Simulation summary

* Rh (Fm-3m), (221) surface, unreconstructed, vicinal to (111): RPBE on rescaled PBEsol geometries (remark: not checked against measurements) γ_surf 2.04 J/m²
* VSi2 (P6222), (10-12) surface, outer planes as cut: VSi/V/VSi/Si at depths of 0.0/0.4/0.8/1.2 Å: RPBE//rev-vdW-DF2 (remark: not checked against measurements) γ_surf (at mid-range chemical potentials) 2.64 J/m²
* freestanding HfO2 membrane with (011) faces and 8 cation layers, derived from the monoclinic P21/c polymorph, each face with 1 extra O in peroxide form per 37 Å² surface cell: HSE06 on r2SCAN+rVV10 geometries (remark: not checked against measurements) γ_surf (mean of both faces, relative to the crystal and free O2 at 0 K) 1.71 J/m², E − E_ref (ref.: bulk monoclinic P21/c with isolated O2 at 0 K) 496.6 meV per cation, E_ads per O bound as peroxide (vs. bare film + O2, negative if favorable) 0.228 eV, size of the vacuum-level shift from one face to the other 0.00 eV, IE shift vs. bare film (from bulk Ev, avg. of both faces) 1.41 eV
* PtAl2 (Fm-3m), (331) surface, outer planes as cut: Al/Pt/Al/Al at depths of 0.0/0.3/0.7/1.4 Å: r2SCAN+rVV10//rev-vdW-DF2 (remark: not checked against measurements) γ_surf 1.68 J/m²
* free-standing (110)-cut membrane of rutile-structured TiO2 (P42/mnm) comprising 4 cationic layers, 2×1 in-plane cell, uptake of 2 HCl per face per 38 Å²: r2SCAN+rVV10 (remark: not checked against measurements) γ_surf (mean of both faces, relative to the crystal and free HCl at 0 K) -0.09 J/m², energy of adsorption on the initially bare film, per HCl (negative when energetically favoured) -1.099 eV
* a free-standing (101) film of 8 cation layers cut from polar orthorhombic (Pca21) ZrO2, polar axis c, with 1 × (F⁻ added on the positive face and H⁺ added on the negative face) per 37 Å² cell: r2SCAN on r2SCAN+rVV10 geometries (remark: not checked against measurements) γ_surf (mean of both faces, relative to the crystal and free HF at 0 K) 1.09 J/m², E − E_ref (ref.: bulk monoclinic P21/c with isolated HF at 0 K) 364.4 meV per cation, energy of the uncleaved crystal above the bulk monoclinic phase (space group P21/c) 50.0 meV per cation, ΔE_rxn per pair of charges added to the faces (clean-slab reference, HF consumed, exothermic if negative) -3.769 eV
* free-standing (0001) film of 4 cation layers cut from layered hexagonal (P63/mmc) ZnO, indices defined for lattice constants 3.4, 3.4, 4.4 Å, nothing adsorbed: PBEsol on r2SCAN+rVV10 geometries (remark: not checked against measurements) γ_surf (mean of both faces) 0.47 J/m², total energy minus that of bulk wurtzite (B4, P63mc) 270.3 meV per cation, energy of the crystal that it was cut from relative to the bulk wurtzite (P63mc) phase 122.7 meV per cation, size of the vacuum-level shift from one face to the other 0.00 eV
* hexagonal WAl5 (P6322, hexagonal), (10-11) face, outer planes as cut: Al/Al/Al/W at depths of 0.0/0.3/0.7/1.0 Å: r2SCAN+rVV10//rev-vdW-DF2 (remark: not checked against measurements; the surface reconstructs far from this termination) γ_surf (at mid-range chemical potentials) 2.02 J/m²
* IrSi (Pnma), (011) surface, outer planes as cut: Ir2/Si2/Si2/Ir2 at depths of 0.0/0.8/1.9/2.7 Å, axes: 5.6 × 3.3 × 6.3 Å: r2SCAN+rVV10//rev-vdW-DF2 (remark: not checked against measurements) γ_surf 2.98 J/m²
* free-standing (001)-cut membrane of rutile-structured SnO2 (P42/mnm) comprising 5 cationic layers, nothing adsorbed on either face: LDA on r2SCAN+rVV10 geometries (remark: not checked against measurements) γ_surf (mean of both faces) 2.31 J/m², energy above the bulk P42/mnm rutile phase 1299.7 meV per cation, size of the vacuum-level shift from one face to the other 0.00 eV
* TiSi (Pnma), (201) surface, outer planes as cut: Ti/Ti/TiSi/Si at depths of 0.0/0.1/0.7/1.3 Å, axes: 6.5 × 3.6 × 5.0 Å: r2SCAN+rVV10//rev-vdW-DF2 (remark: not checked against measurements) γ_surf (at mid-range chemical potentials) 2.93 J/m²
* freestanding (100)-oriented film of rocksalt GaN (Fm-3m, 8 cation layers thick), nothing adsorbed on either face: LDA on r2SCAN+rVV10 geometries (remark: not checked against measurements) γ_surf (mean of both faces) 1.25 J/m², total energy minus that of bulk wurtzite (B4, P63mc) 1046.1 meV per cation, energy of the crystal that it was cut from relative to the bulk wurtzite (P63mc) phase 872.5 meV per cation, size of the vacuum-level shift from one face to the other 0.00 eV
* unsupported w-AlN(10-10) film (P6_3mc, 6 cation layers), nothing adsorbed on either face: PBEsol on r2SCAN+rVV10 geometries (remark: not checked against measurements) γ_surf (mean of both faces) 2.35 J/m², total energy minus that of bulk wurtzite (B4, P63mc) 377.6 meV per cation, size of the vacuum-level shift from one face to the other 0.00 eV
* freestanding Hf0.5Zr0.5O2 membrane with (010) faces and 6 cation layers, derived from the monoclinic P21/c polymorph, alternating Hf/Zr layers, coverage of 2 H2O per 27 Å² surface cell on each side: PBEsol on r2SCAN+rVV10 geometries (remark: the same calculation in r2SCAN+rVV10 missed its lab check) γ_surf (mean of both faces, relative to the crystal and free H2O at 0 K) -0.23 J/m², energy of adsorption on the initially bare film, per H2O (negative when energetically favoured) -1.349 eV
* Rh2Si (Pnma), (110) surface, outer planes as cut: Rh/Rh/Rh/Rh at depths of 0.0/0.4/0.6/1.0 Å, axes: 5.5 × 3.9 × 7.4 Å: RPBE//rev-vdW-DF2 (remark: not checked against measurements) γ_surf (at mid-range chemical potentials) 2.10 J/m²
* cubic RhAl (Pm-3m, cubic), (111) face, outer planes as cut: Rh/Al/Rh/Al at depths of 0.0/0.9/1.7/2.6 Å: r2SCAN+rVV10//rev-vdW-DF2 (remark: not checked against measurements) γ_surf (at mid-range chemical potentials) 2.98 J/m²
* NbAl3 (I4/mmm), (100) surface, axes: 3.8 × 3.8 × 8.6 Å: rev-vdW-DF2 (remark: not checked against measurements) γ_surf 2.15 J/m²
* cubic Al (Fm-3m, cubic), (301) face, vicinal to (100), no surface reconstruction: PBEsol (remark: not checked against measurements) γ_surf 1.19 J/m²; vs measured: Al (fcc, Fm-3m): mean surface energy 1.1 J/m²
* free-standing (11-20) film of 3 cation layers cut from hexagonal (P-3m1) La2O3, indices defined for lattice constants 3.9, 3.9, 6.1 Å, nothing adsorbed: HSE06 on r2SCAN+rVV10 geometries (remark: not checked against measurements) γ_surf (mean of both faces) 1.02 J/m², energy relative to the bulk hexagonal (P-3m1) phase 880.9 meV per cation, size of the vacuum-level shift from one face to the other 0.01 eV
* trigonal Ni2Al3 (P-3m1, trigonal), (01-11) face, outer planes as cut: Al/Ni/Al/Ni at depths of 0.0/0.4/0.9/1.4 Å, axes: 4.0 × 4.0 × 4.9 Å: optB88-vdW//rev-vdW-DF2 (remark: not checked against measurements) γ_surf 1.69 J/m²
* tetragonal Al3Ta (I4/mmm, tetragonal), (103) face, outer planes as cut: Ta/Al/Al/Al at depths of 0.0/0.6/1.1/1.7 Å, axes: 3.8 × 3.8 × 8.6 Å: rev-vdW-DF2 (remark: not checked against measurements) γ_surf (at mid-range chemical potentials) 3.01 J/m², γ_surf (Al-poor limit) 2.85 J/m², γ_surf (Al-rich limit) 3.17 J/m²
* orthorhombic ZrSi2 (Cmcm, orthorhombic), (001) face, axes: 3.7 × 14.8 × 3.7 Å: optB88-vdW//rev-vdW-DF2 (remark: not checked against measurements) γ_surf 1.55 J/m²
* Ta (Im-3m), (5 4 -1) surface, unreconstructed, vicinal to (110): RPBE on rescaled PBEsol geometries (remark: not checked against measurements) γ_surf 2.38 J/m²
* monoclinic CuAl (C2/m, monoclinic), (110) face, outer planes as cut: Cu/Al/Cu/Cu at depths of 0.0/0.4/0.6/1.0 Å, axes: 12.1 × 4.1 × 6.9 Å: r2SCAN+rVV10//rev-vdW-DF2 (remark: not checked against measurements) γ_surf (at mid-range chemical potentials) 2.03 J/m²